First-principles data

An ordered monolayer of the carboxylic acid C19H38O2 (R-COOH → RCOO* + ½ H2, R = octadecyl) on bare Cu(100) (3.94 molecules per nm², 1 per cell) was studied in optB88-vdW on rev-vdW-DF2 geometries (remark: this kind of calculation missed its lab check; such changes were mostly too negative; noisy by about 0.05 eV), where its change in work function on coating equals -0.83 eV.
Within BEEF-vdW on rev-vdW-DF2 geometries, an ordered monolayer of the carboxylic acid C5H10O2 (R-COOH → RCOO* + ½ H2, R = butyl) on clean ruthenium (0001) surface (surface density 5.29 molecules per nm², 1 in each cell) (remark: this kind of calculation missed its lab check; such changes were mostly too negative) is found to have a change in work function on coating of -1.65 eV.
An ordered monolayer of the carboxylic acid C3H6O2 (R-COOH → RCOO* + H*, R = ethyl, H* on a surface anion) on bare α-Al2O3(0001) (3.41 molecules per nm², 2 per cell) was studied in r²SCAN+rVV10 on rev-vdW-DF2 geometries (remark: this kind of calculation missed its lab check; such changes were mostly too negative; a surface atom has sunk, which raises the work function, and another form may be as low), where its change in work function on coating (the step in the vacuum level, with no band bending) equals 0.44 eV.
Within r²SCAN+rVV10 on rev-vdW-DF2 geometries, an ordered monolayer of the thiol C11H24S (R-SH → RS* + H*, R = undecyl, H* on a surface anion) on (001) face of bare monoclinic HfO2 (surface density 2.53 molecules per nm², 2 in each cell) (remark: this kind of calculation missed its lab check; such changes were mostly too negative; includes a rearrangement of the surface) is found to have a change in work function on coating (the step in the vacuum level, with no band bending) of -0.48 eV.